Computed values

Cu2Al2SeS3 [C2, monoclinic] | r2SCAN meta-GGA | formation energy from the elements: -0.9 eV per atom
HgSb2 [I4122, tetragonal] | r2SCAN meta-GGA | formation energy from the elements: 0.1 eV per atom
Sr3Ta4O12 [Im-3, cubic] | r2SCAN meta-GGA | formation energy from the elements: -3.2 eV per atom
hexagonal InGaO3 [P63/mmc] | HSE06+D3 | formation energy from the elements: -1.9 eV per atom
CsTlSe [P4/nmm] | r²SCAN+rVV10 | formation energy from the elements: -0.9 eV per atom
GdThTe6 [Amm2, orthorhombic] | r2SCAN meta-GGA | formation energy from the elements: -1.1 eV per atom
Ca2Ir2Al [C2/c, monoclinic] | r2SCAN meta-GGA | formation energy from the elements: -0.7 eV per atom
Li2HfSe3 [C2/m, monoclinic] | r²SCAN+rVV10 | formation energy from the elements: -1.5 eV per atom
ZrMo2O8 [Pmn21] | HSE06 hybrid DFT | formation energy from the elements: -2.4 eV per atom
Rb4CaBr6 [R-3c, rhombohedral] | r2SCAN meta-GGA | formation energy from the elements: -2.1 eV per atom
ScZr2N3 [P-3m1], no spin | r2SCAN meta-GGA | formation energy from the elements: -2.0 eV per atom
TaNb6In [Pm-3, cubic] | r2SCAN meta-GGA | formation energy from the elements: -0.1 eV per atom